Relaxed structures from a DFT study of Cr on Au's site at the 1/2⟨110⟩ 60° dislocation in Au (Fm-3m)

They can include metastable forms and reference structures, such as a clean host or a free molecule. Learned potentials proposed many of the starting structures, and made any amorphous part.

The defect in the dipole's cell (Au629Cr, net moment 4 μB), relaxed in PBEsol with the first 432 atoms held:
630
Lattice="43.9403 0 -0.7218 1.2405 28.2963 0.7132 0 0 8.6613" pbc="T T T"
Au 30.898 0.944 -0.379
Au 25.762 1.048 -0.359
Au 36.045 0.956 -0.277
Au 20.598 1.246 -0.286
Au 27.482 3.318 -0.309
Au 32.586 3.256 -0.284
Au 22.343 3.484 -0.265
Au 37.706 3.279 -0.156
Au 24.117 5.735 -0.234
Au 41.219 1.049 -0.068
Au 42.842 3.41 -0.025
Au 21.354 15.452 0.074
Au 19.93 20.302 0.224
Au 3.418 10.666 0.269
Au 21.758 22.606 0.272
Au 23.527 24.86 0.304
Au 30.442 26.945 0.264
Au 35.608 26.94 0.29
Au 25.272 27.098 0.326
Au 1.867 8.208 0.388
Au 1.799 15.387 0.369
Au 20.11 27.293 0.397
Au 40.818 26.998 0.543
Au 42.774 22.468 0.58
Au 0.494 5.775 0.713
Au 44.384 24.811 0.692
Au 2.457 1.239 0.805
Au 4.097 3.591 0.917
Au 33.466 0.942 1.093
Au 28.332 0.979 1.065
Au 23.183 1.144 1.118
Au 7.662 1.351 1.085
Au 30.035 3.273 1.136
Au 18.012 1.334 1.193
Au 12.848 1.4 1.218
Au 35.143 3.259 1.212
Au 24.919 3.391 1.15
Au 19.751 3.582 1.217
Au 26.666 5.664 1.198
Au 21.545 5.822 1.233
Au 5.761 5.899 1.224
Au 43.357 8.107 1.224
Au 38.634 0.983 1.28
Au 9.334 3.659 1.262
Au 14.542 3.7 1.284
Au 16.305 5.97 1.303
Au 23.492 8.119 1.263
Au 18.646 8.322 1.307
Au 43.805 1.14 1.448
Au 40.27 3.332 1.357
Au 41.872 5.698 1.374
Au 11.007 5.981 1.366
Au 9.122 8.33 1.445
Au 13.89 8.419 1.369
Au 20.42 10.669 1.357
Au 15.572 10.831 1.417
Au 22.11 13.006 1.426
Au 10.721 10.801 1.496
Au 12.356 13.234 1.533
Au 17.24 13.196 1.471
Au 18.917 15.545 1.533
Au 4.005 22.616 1.545
Au 2.067 27.171 1.468
Au 5.866 10.718 1.619
Au 7.485 13.149 1.627
Au 9.132 15.587 1.625
Au 14.023 15.634 1.564
Au 20.619 17.889 1.6
Au 10.79 18.008 1.618
Au 15.715 18.008 1.606
Au 7.477 20.34 1.625
Au 12.456 20.394 1.639
Au 9.081 22.722 1.625
Au 5.604 24.982 1.56
Au 7.237 27.334 1.633
Au 4.296 8.295 1.67
Au 4.246 15.476 1.737
Au 5.88 17.917 1.686
Au 2.531 20.204 1.712
Au 22.399 20.224 1.661
Au 17.445 20.357 1.665
Au 24.326 22.521 1.693
Au 14.144 22.739 1.703
Au 19.211 22.674 1.725
Au 26.117 24.762 1.71
Au 10.732 25.063 1.705
Au 33.023 26.926 1.703
Au 27.858 27.006 1.732
Au 0.971 10.565 1.813
Au 2.598 13.026 1.765
Au 0.98 17.745 1.847
Au 20.953 24.951 1.775
Au 15.841 25.058 1.786
Au 38.207 26.967 1.826
Au 22.688 27.201 1.808
Au 12.407 27.382 1.825
Au 17.54 27.356 1.858
Au 41.772 24.726 1.986
Au 43.414 27.073 2.108
Au 1.488 3.501 2.22
Au 3.093 5.848 2.314
Au 5.052 1.319 2.366
Au 30.898 0.944 2.508
Au 25.762 1.048 2.528
Au 36.045 0.956 2.61
Au 20.598 1.246 2.601
Au 10.262 1.38 2.627
Au 27.482 3.318 2.578
Au 32.586 3.256 2.603
Au 22.343 3.484 2.622
Au 6.723 3.623 2.591
Au 44.024 20.101 2.555
Au 15.429 1.388 2.66
Au 37.706 3.279 2.731
Au 11.938 3.695 2.737
Au 17.148 3.66 2.698
Au 24.117 5.735 2.653
Au 18.942 5.908 2.709
Au 21.054 8.219 2.725
Au 41.219 1.049 2.819
Au 8.383 5.939 2.796
Au 13.651 5.997 2.784
Au 11.514 8.386 2.846
Au 16.263 8.397 2.781
Au 22.843 10.556 2.78
Au 17.998 10.77 2.828
Au 42.842 3.41 2.863
Au 13.146 10.839 2.897
Au 19.678 13.114 2.891
Au 14.798 13.238 2.943
Au 1.439 22.538 2.922
Au 3.031 24.902 2.941
Au 6.713 8.3 2.967
Au 8.297 10.752 2.992
Au 9.92 13.196 3.019
Au 21.354 15.452 2.961
Au 11.576 15.624 3.033
Au 16.472 15.608 2.99
Au 18.173 17.963 3.049
Au 6.548 22.679 3.028
Au 4.653 27.264 2.984
Au 5.044 13.1 3.134
Au 6.69 15.538 3.118
Au 8.333 17.971 3.086
Au 13.252 18.023 3.052
Au 4.998 20.283 3.091
Au 19.93 20.302 3.111
Au 9.963 20.378 3.069
Au 14.952 20.387 3.098
Au 11.613 22.74 3.112
Au 8.168 25.039 3.072
Au 3.418 10.666 3.156
Au 3.428 17.845 3.199
Au 21.758 22.606 3.159
Au 16.676 22.719 3.165
Au 23.527 24.86 3.191
Au 18.393 25.019 3.232
Au 13.289 25.069 3.204
Au 30.442 26.945 3.151
Au 35.608 26.94 3.177
Au 25.272 27.098 3.213
Au 9.827 27.364 3.191
Au 1.867 8.208 3.275
Au 1.799 15.387 3.256
Au 20.11 27.293 3.284
Au 14.975 27.384 3.3
Au 40.818 26.998 3.43
Au 42.774 22.468 3.467
Au 0.494 5.775 3.6
Au 44.384 24.811 3.579
Au 2.457 1.239 3.692
Au 4.097 3.591 3.804
Au 33.466 0.942 3.98
Au 28.332 0.979 3.952
Au 23.183 1.144 4.005
Au 7.662 1.351 3.972
Au 30.035 3.273 4.023
Au 24.919 3.391 4.037
Au 18.012 1.334 4.08
Au 12.848 1.4 4.105
Au 35.143 3.259 4.099
Au 19.751 3.582 4.104
Au 9.334 3.659 4.149
Au 26.666 5.664 4.085
Au 21.545 5.822 4.12
Au 5.761 5.899 4.111
Au 43.357 8.107 4.111
Au 38.634 0.983 4.167
Au 40.27 3.332 4.244
Au 14.542 3.7 4.171
Au 16.305 5.97 4.191
Au 23.492 8.119 4.15
Au 18.646 8.322 4.194
Au 20.42 10.669 4.245
Au 43.805 1.14 4.335
Au 41.872 5.698 4.261
Au 11.007 5.981 4.253
Au 9.122 8.33 4.332
Au 13.89 8.419 4.257
Au 15.572 10.831 4.304
Au 22.11 13.006 4.313
Au 10.721 10.801 4.383
Au 12.356 13.234 4.42
Au 17.24 13.196 4.358
Au 18.917 15.545 4.42
Au 4.005 22.616 4.433
Au 5.604 24.982 4.447
Au 2.067 27.171 4.355
Au 5.866 10.718 4.506
Au 7.485 13.149 4.514
Au 9.132 15.587 4.512
Au 14.023 15.634 4.451
Au 20.619 17.889 4.487
Au 10.79 18.008 4.505
Au 15.715 18.008 4.493
Au 22.399 20.224 4.548
Au 7.477 20.34 4.512
Au 12.456 20.394 4.526
Au 9.081 22.722 4.512
Au 7.237 27.334 4.52
Au 4.296 8.295 4.557
Au 4.246 15.476 4.624
Au 5.88 17.917 4.573
Au 2.531 20.204 4.599
Au 17.445 20.357 4.552
Au 24.326 22.521 4.58
Au 14.144 22.739 4.59
Au 19.211 22.674 4.612
Au 26.117 24.762 4.597
Au 10.732 25.063 4.592
Au 33.023 26.926 4.59
Au 27.858 27.006 4.62
Au 0.971 10.565 4.7
Au 2.598 13.026 4.652
Au 0.98 17.745 4.734
Au 20.953 24.951 4.662
Au 15.841 25.058 4.673
Au 38.207 26.968 4.713
Au 22.688 27.201 4.695
Au 12.407 27.382 4.712
Au 17.54 27.356 4.746
Au 41.772 24.726 4.873
Au 43.414 27.073 4.996
Au 1.488 3.501 5.107
Au 3.093 5.848 5.201
Au 5.052 1.319 5.253
Au 30.898 0.944 5.395
Au 25.762 1.048 5.415
Au 44.024 20.101 5.442
Au 36.045 0.956 5.497
Au 20.598 1.246 5.488
Au 10.262 1.38 5.514
Au 15.429 1.388 5.547
Au 27.482 3.318 5.465
Au 32.586 3.256 5.49
Au 22.343 3.484 5.51
Au 6.723 3.623 5.478
Au 24.117 5.735 5.54
Au 37.706 3.279 5.618
Au 11.938 3.695 5.624
Au 17.148 3.66 5.586
Au 18.942 5.908 5.596
Au 21.054 8.219 5.612
Au 41.219 1.049 5.706
Au 8.383 5.94 5.683
Au 13.651 5.997 5.671
Au 11.514 8.386 5.733
Au 16.263 8.397 5.668
Au 22.843 10.556 5.667
Au 17.998 10.77 5.715
Au 42.842 3.41 5.75
Au 13.145 10.839 5.784
Au 19.678 13.114 5.778
Au 14.798 13.238 5.83
Au 21.354 15.452 5.848
Au 1.439 22.538 5.809
Au 3.031 24.902 5.828
Au 6.713 8.3 5.855
Au 8.297 10.752 5.879
Au 9.92 13.196 5.906
Au 11.576 15.624 5.92
Au 16.472 15.608 5.877
Au 13.252 18.023 5.939
Au 18.173 17.963 5.936
Au 6.548 22.679 5.916
Au 4.653 27.264 5.871
Au 3.418 10.666 6.043
Au 5.044 13.1 6.021
Au 6.69 15.538 6.005
Au 8.333 17.971 5.973
Au 4.998 20.283 5.978
Au 19.93 20.302 5.998
Au 9.963 20.378 5.956
Au 14.952 20.387 5.985
Au 21.758 22.606 6.046
Au 11.613 22.74 5.999
Au 8.168 25.039 5.959
Au 30.442 26.945 6.038
Au 1.799 15.387 6.143
Au 3.428 17.845 6.086
Au 16.676 22.719 6.052
Au 23.527 24.86 6.078
Au 18.393 25.019 6.119
Au 13.289 25.069 6.091
Au 35.608 26.94 6.064
Au 25.272 27.098 6.1
Au 9.827 27.364 6.078
Au 1.867 8.208 6.162
Au 20.11 27.293 6.171
Au 14.975 27.384 6.187
Au 40.818 26.998 6.317
Au 42.774 22.468 6.354
Au 0.494 5.775 6.487
Au 44.384 24.811 6.466
Au 2.457 1.239 6.579
Au 4.097 3.591 6.692
Au 28.332 0.979 6.839
Au 33.466 0.942 6.867
Au 23.183 1.144 6.893
Au 7.662 1.351 6.859
Au 30.035 3.273 6.91
Au 24.919 3.391 6.925
Au 18.012 1.334 6.968
Au 12.848 1.4 6.992
Au 35.143 3.259 6.987
Au 19.751 3.582 6.991
Au 9.334 3.659 7.037
Au 26.666 5.664 6.973
Au 21.545 5.822 7.007
Au 5.761 5.899 6.998
Au 23.492 8.119 7.038
Au 43.357 8.107 6.999
Au 38.634 0.983 7.053
Au 40.27 3.332 7.131
Au 14.542 3.7 7.058
Au 41.872 5.698 7.149
Au 11.007 5.981 7.14
Au 16.305 5.97 7.078
Au 18.646 8.322 7.081
Au 13.89 8.419 7.144
Au 20.42 10.669 7.131
Au 43.805 1.14 7.223
Au 9.122 8.33 7.219
Au 15.572 10.831 7.191
Au 22.11 13.006 7.2
Au 17.24 13.196 7.245
Au 2.067 27.171 7.242
Au 10.721 10.801 7.27
Au 12.356 13.234 7.307
Au 18.917 15.545 7.307
Au 14.023 15.634 7.338
Au 4.005 22.616 7.32
Au 5.604 24.982 7.334
Au 4.296 8.295 7.444
Au 5.866 10.718 7.393
Au 7.485 13.149 7.402
Au 9.132 15.587 7.399
Au 20.619 17.889 7.374
Au 10.79 18.008 7.392
Au 15.715 18.008 7.38
Au 22.399 20.224 7.435
Au 7.477 20.34 7.399
Au 12.456 20.394 7.413
Au 17.445 20.357 7.439
Au 9.081 22.722 7.399
Au 7.237 27.334 7.407
Au 2.598 13.026 7.539
Au 4.246 15.476 7.511
Au 5.88 17.917 7.461
Au 2.531 20.204 7.486
Au 24.326 22.521 7.468
Au 14.144 22.739 7.477
Au 19.211 22.674 7.499
Au 26.117 24.762 7.485
Au 20.953 24.951 7.549
Au 10.732 25.063 7.479
Au 33.023 26.926 7.478
Au 27.858 27.006 7.507
Au 0.971 10.565 7.586
Au 0.98 17.745 7.621
Au 15.841 25.058 7.56
Au 38.207 26.967 7.601
Au 22.688 27.201 7.582
Au 12.407 27.382 7.599
Au 17.54 27.356 7.633
Au 41.772 24.726 7.76
Au 43.414 27.073 7.883
Au 1.488 3.502 7.994
Au 5.052 1.319 8.14
Au 3.093 5.848 8.088
Au 44.024 20.101 8.33
Au 10.262 1.38 8.401
Au 15.429 1.388 8.434
Au 6.723 3.623 8.365
Au 11.938 3.695 8.511
Au 17.148 3.66 8.472
Au 18.942 5.908 8.483
Au 21.054 8.219 8.499
Au 8.383 5.939 8.569
Au 13.651 5.997 8.558
Au 11.514 8.386 8.62
Au 16.263 8.397 8.555
Au 22.843 10.556 8.554
Au 17.998 10.77 8.602
Au 6.713 8.3 8.741
Au 13.146 10.839 8.671
Au 19.678 13.114 8.665
Au 14.798 13.238 8.717
Au 1.439 22.538 8.695
Au 3.031 24.902 8.715
Au 8.297 10.752 8.766
Au 9.92 13.196 8.793
Au 11.576 15.624 8.807
Au 16.472 15.608 8.764
Au 13.252 18.023 8.826
Au 18.173 17.963 8.823
Au 9.963 20.378 8.843
Au 6.548 22.679 8.802
Au 8.168 25.039 8.846
Au 4.653 27.264 8.757
Au 5.044 13.1 8.908
Au 6.69 15.538 8.892
Au 8.333 17.971 8.86
Au 4.998 20.283 8.865
Au 14.952 20.387 8.872
Au 11.613 22.74 8.886
Au 16.676 22.719 8.939
Au 3.428 17.845 8.973
Au 18.393 25.019 9.006
Au 13.289 25.069 8.977
Au 9.827 27.364 8.965
Au 14.975 27.384 9.074
Au 42.462 10.468 -0.263
Au 44.092 12.923 -0.32
Au 29.205 5.615 -0.242
Au 34.266 5.586 -0.191
Au 30.935 7.947 -0.175
Au 25.959 8.038 -0.188
Au 40.888 8.032 -0.161
Au 37.555 10.347 -0.153
Au 39.202 12.779 -0.181
Au 40.841 15.215 -0.198
Au 42.471 17.647 -0.218
Au 39.33 5.637 -0.108
Au 35.92 7.948 -0.144
Au 32.64 10.319 -0.128
Au 27.722 10.377 -0.125
Au 29.426 12.731 -0.066
Au 34.311 12.735 -0.113
Au 35.944 15.116 -0.1
Au 37.591 17.56 -0.063
Au 24.542 12.894 -0.036
Au 31.122 15.09 -0.037
Au 26.222 15.23 0.034
Au 32.757 17.452 0.012
Au 39.179 20.019 -0.031
Au 27.899 17.571 0.098
Au 23.053 17.79 0.144
Au 29.641 19.939 0.144
Au 34.386 19.92 0.077
Au 32.21 22.325 0.141
Au 37.484 22.378 0.122
Au 24.843 20.126 0.2
Au 26.924 22.433 0.217
Au 33.93 24.626 0.184
Au 28.72 24.678 0.228
Au 39.146 24.696 0.318
Au 31.735 5.59 1.219
Au 40.01 10.398 1.248
Au 41.646 12.837 1.199
Au 43.293 15.286 1.169
Au 36.797 5.598 1.295
Au 33.429 7.937 1.284
Au 28.442 7.979 1.257
Au 38.407 7.978 1.303
Au 30.177 10.326 1.318
Au 35.098 10.32 1.311
Au 25.276 10.454 1.324
Au 36.755 12.736 1.308
Au 38.401 15.167 1.31
Au 40.023 17.598 1.315
Au 41.595 20.023 1.274
Au 31.868 12.692 1.369
Au 26.979 12.797 1.392
Au 33.539 15.085 1.368
Au 35.175 17.517 1.435
Au 28.659 15.142 1.453
Au 23.785 15.341 1.497
Au 30.329 17.497 1.503
Au 36.774 19.986 1.484
Au 25.478 17.677 1.568
Au 32.013 19.899 1.554
Au 27.255 20.021 1.618
Au 34.856 22.337 1.556
Au 29.557 22.364 1.624
Au 31.327 24.629 1.639
Au 40.108 22.419 1.68
Au 36.534 24.658 1.654
Au 29.204 5.615 2.645
Au 42.462 10.467 2.625
Au 44.093 12.924 2.567
Au 34.265 5.585 2.696
Au 30.934 7.944 2.713
Au 35.922 7.941 2.744
Au 25.959 8.038 2.699
Au 40.888 8.031 2.726
Au 37.554 10.35 2.733
Au 39.198 12.78 2.704
Au 40.85 15.215 2.688
Au 42.47 17.647 2.669
Au 39.33 5.637 2.78
Au 32.64 10.306 2.763
Au 27.721 10.376 2.763
Au 29.42 12.73 2.823
Au 34.315 12.706 2.788
Au 35.963 15.122 2.805
Au 37.598 17.563 2.825
Au 24.543 12.893 2.851
Au 31.104 15.092 2.867
Au 26.214 15.231 2.921
Au 32.752 17.478 2.913
Au 39.18 20.021 2.856
Au 27.903 17.57 2.983
Au 23.053 17.79 3.031
Au 29.642 19.936 3.03
Au 34.384 19.932 2.966
Au 32.211 22.33 3.027
Au 37.484 22.378 3.009
Au 24.842 20.126 3.087
Au 26.924 22.434 3.104
Au 33.931 24.626 3.072
Au 28.719 24.679 3.115
Au 39.145 24.695 3.205
Au 31.735 5.59 4.106
Au 28.442 7.979 4.145
Au 40.01 10.398 4.134
Au 41.645 12.838 4.084
Au 43.293 15.286 4.06
Au 36.798 5.597 4.184
Au 33.429 7.936 4.173
Au 38.407 7.979 4.189
Au 30.177 10.327 4.207
Au 35.098 10.322 4.199
Au 25.277 10.454 4.211
Au 31.869 12.695 4.248
Au 36.755 12.737 4.199
Au 38.402 15.168 4.194
Au 40.024 17.6 4.203
Au 41.596 20.023 4.161
Au 26.98 12.798 4.281
Au 28.659 15.143 4.338
Au 33.532 15.094 4.312
Au 35.176 17.519 4.314
Au 23.785 15.341 4.388
Au 30.329 17.498 4.395
Au 32.013 19.9 4.443
Au 36.774 19.987 4.372
Au 34.855 22.335 4.446
Au 25.478 17.677 4.453
Au 27.255 20.022 4.504
Au 29.557 22.365 4.509
Au 31.327 24.628 4.528
Au 36.533 24.658 4.542
Au 40.107 22.419 4.567
Au 29.205 5.615 5.532
Au 42.462 10.468 5.511
Au 44.092 12.923 5.454
Au 34.266 5.585 5.583
Au 30.935 7.947 5.6
Au 35.92 7.948 5.631
Au 25.959 8.038 5.586
Au 40.888 8.032 5.614
Au 37.556 10.348 5.619
Au 39.202 12.78 5.59
Au 40.842 15.215 5.576
Au 42.471 17.647 5.556
Au 39.33 5.637 5.666
Au 32.64 10.318 5.652
Au 27.723 10.378 5.65
Au 29.428 12.734 5.712
Au 34.31 12.735 5.689
Au 24.542 12.894 5.738
Au 35.944 15.123 5.709
Au 37.594 17.563 5.714
Au 39.18 20.02 5.743
Au 31.122 15.097 5.772
Au 26.222 15.23 5.807
Au 32.755 17.45 5.813
Au 27.9 17.572 5.869
Au 23.053 17.79 5.918
Au 29.641 19.94 5.917
Au 34.386 19.916 5.856
Au 32.21 22.324 5.916
Au 37.484 22.379 5.897
Au 24.843 20.126 5.974
Au 26.924 22.433 5.991
Au 33.93 24.625 5.959
Au 28.72 24.678 6.002
Au 39.145 24.696 6.092
Au 43.29 15.285 6.945
Au 31.736 5.591 6.993
Au 28.442 7.978 7.032
Au 40.01 10.399 7.022
Au 41.646 12.838 6.972
Au 41.596 20.022 7.048
Au 36.797 5.599 7.07
Au 33.429 7.938 7.059
Au 38.408 7.978 7.077
Au 30.179 10.331 7.093
Au 35.097 10.327 7.085
Au 25.276 10.454 7.098
Au 31.885 12.73 7.139
Au 36.766 12.727 7.082
Au 38.398 15.168 7.082
Au 40.024 17.599 7.09
Au 26.98 12.797 7.167
Au 28.662 15.142 7.227
Cr 33.535 15.093 7.171
Au 35.162 17.481 7.205
Au 23.788 15.341 7.273
Au 30.319 17.507 7.282
Au 25.478 17.677 7.341
Au 32.015 19.895 7.329
Au 36.774 19.981 7.258
Au 34.856 22.333 7.331
Au 27.255 20.021 7.392
Au 29.555 22.365 7.397
Au 31.327 24.627 7.414
Au 36.532 24.657 7.428
Au 40.107 22.418 7.454
